{"formula": "Si7Sn3", "sg": "R3m, rhombohedral", "case": "in the unit cell of Ge3Si7", "xc": "MACE-MPA-0 (machine-learned potential)", "lowest q = 0 optical phonon frequency ν_opt (minus sign if imaginary) [1/cm]": 25.50}
{"formula": "Sc6P3TeSe2", "sg": "C2/m", "xc": "PET-MAD-S 1.6 (machine-learned potential)", "lowest q = 0 optical phonon frequency ν_opt (minus sign if imaginary) [1/cm]": 101.6}
{"formula": "BCaN3Sr2", "sg": "P4/mmm, tetragonal", "xc": "PET-OMAD-S (machine-learned potential)", "lowest q = 0 optical phonon frequency ν_opt (minus sign if imaginary) [1/cm]": 44.97}
{"formula": "Al4InSb5", "sg": "I-4, tetragonal", "xc": "r²SCAN", "lowest q = 0 optical phonon frequency ν_opt (minus sign if imaginary) [1/cm]": 69.17, "mean clamped-ion dielectric constant": 10.91, "directionally averaged long-wavelength refractive index": 3.303}
{"formula": "Zn2SCl2", "sg": "P-3m1", "xc": "r²SCAN+D3(BJ)", "lowest q = 0 optical phonon frequency ν_opt (minus sign if imaginary) [1/cm]": 75.50}
{"formula": "Hg6S5Se", "sg": "C222, orthorhombic", "xc": "PBEsol", "lowest q = 0 optical phonon frequency ν_opt (minus sign if imaginary) [1/cm]": 21.60, "lattice thermal conductivity at 300 K, averaged over x, y and z [W/mK]": 1.018, "isotopically pure lattice thermal conductivity κ_pure at 300 K, averaged over x, y and z [W/mK]": 1.020}
{"formula": "Co3GaSc2", "sg": "R-3m, rhombohedral", "case": "ε = +1% along [1-100], all other strain components zero", "xc": "PET-OMat-S (machine-learned potential)", "lowest q = 0 optical phonon frequency ν_opt (minus sign if imaginary) [1/cm]": 93.92}
{"formula": "LaSn2", "sg": "P-3m1", "case": "on the lattice of SrSn2", "xc": "r²SCAN", "lowest q = 0 optical phonon frequency ν_opt (minus sign if imaginary) [1/cm]": 83.17}
{"formula": "La3Y3In3Mg2Al", "sg": "Imm2", "xc": "PBEsol", "lowest q = 0 optical phonon frequency ν_opt (minus sign if imaginary) [1/cm]": 35.32}
{"formula": "zinc metasilicate (ZnSiO3)", "sg": "R-3c, rhombohedral", "xc": "PBEsol", "lowest q = 0 optical phonon frequency ν_opt (minus sign if imaginary) [1/cm]": 83.46, "mean clamped-ion dielectric constant": 3.910, "directionally averaged long-wavelength refractive index": 1.977, "signed birefringence (n_ε − n_ω)": -0.033, "measured": "ZnSiO3 (amorphous): refractive index 1.65 (at 589 nm)"}
{"formula": "MnTi3", "sg": "Immm, orthorhombic", "xc": "PBEsol", "lowest q = 0 optical phonon frequency ν_opt (minus sign if imaginary) [1/cm]": 92.95}
{"formula": "Ni2Ti", "sg": "Cmcm, orthorhombic", "xc": "HSE06", "lowest q = 0 optical phonon frequency ν_opt (minus sign if imaginary) [1/cm]": 60.49}
{"formula": "CdMgTe2", "sg": "P-4m2, tetragonal", "case": "under 0.5 GPa pressure", "xc": "r²SCAN", "lowest q = 0 optical phonon frequency ν_opt (minus sign if imaginary) [1/cm]": 43.79, "lattice thermal conductivity at 300 K, averaged over x, y and z [W/mK]": 5.973, "lattice thermal conductivity perpendicular to the c axis at 300 K [W/mK]": 6.174, "c-axis lattice thermal conductivity at 300 K [W/mK]": 5.571, "isotopically pure lattice thermal conductivity κ_pure at 300 K, averaged over x, y and z [W/mK]": 6.115}
{"formula": "AgBaSn", "sg": "P6_3/mmc, hexagonal", "xc": "HSE06", "lowest q = 0 optical phonon frequency ν_opt (minus sign if imaginary) [1/cm]": 45.19}
{"formula": "GaNaSSe", "sg": "I2_12_12_1, orthorhombic", "xc": "PBEsol", "lowest q = 0 optical phonon frequency ν_opt (minus sign if imaginary) [1/cm]": 66.26, "mean clamped-ion dielectric constant": 5.182, "directionally averaged long-wavelength refractive index": 2.276}
{"formula": "O4VZr", "sg": "Pc, monoclinic", "xc": "HSE06", "lowest q = 0 optical phonon frequency ν_opt (minus sign if imaginary) [1/cm]": 138.7}